B2GP-PLYP-D3(BJ)//ωB97X-D3(BJ) run on gas-phase dissociative electron attachment e⁻ + GeH3(iBu) → GeH2(iBu) + H⁻ (remark: not checked against measurements) finished: reaction threshold energy from thermochemistry at 0 K = 3.00 eV
vdW-DF2 run on MeSO3H adsorbed on bare β-Mo2N(001), coverage 0.69 per nm², reacted: split into CH3SO2 (on Mo) and OH (on Mo), 1 S-O bond opened (remark: the same calculation in r2SCAN+rVV10 missed its lab check; the surface is metastable, as it has a lower form; other products may be lower) finished: energy of reactive adsorption from the gas phase, negative for exothermic adsorption = -4.43 eV